Computed values

When a neutral Se-site vacancy in AgSnSe2 (space group #166) (28-atom supercell, referenced to the pure elements) is calculated with PBE, the formation energy is 1.47 eV.
When a sheet of Bi5Sb3S6Se6 is calculated with rVV10, the calculated band gap is 0.84 eV.